- CaGaAlS₄ (space group Cmcm, #63): r2SCAN formation energy -1.42 eV per atom
- Li₂TlGaO₄ (space group I4̄2m, #121): r²SCAN + SOC r2SCAN gap with the coupling 1.61 eV